Calculated properties

vdW-DF3-opt1 gives Sr2PdAg (space group Fm-3m) (remark: doubtful: it includes the strain energy of another functional's geometry) a total-energy difference E − E_P21/m of 42.81 meV per atom.
PBEsol predicts that RhGe2 (space group Fm-3m) has a V/N of 16.9 Å³/atom.